{"formula": "the gas-phase dissociation Sn(OH)(Me-amd) → Sn(OH) + Me-amd", "case": "Me-amd: N,N'-dimethylacetamidinato", "xc": "B2GP-PLYP-D3(BJ)//ωB97X-D3(BJ)", "remark": "not checked against measurements", "dissociation energy at 0 K [eV]": 3.66}